DFT results

At the PET-MAD-S 1.6 (machine-learned potential) level, ZrSi5N8 [I-4] shows a ΔH_f of -1.2 eV/atom.
According to r²SCAN+rVV10, HfSeTe [P63mc] has a ΔH_f of -1.1 eV/atom.
According to DFT (r2SCAN), rhombohedral MgInAlO4 [No. 160] has a ΔH_f of -2.7 eV/atom.
At the MACE-MPA-0 (machine-learned potential) level, tetragonal Ni3Ag4 [No. 139] shows a ΔH_f of 0.2 eV/atom.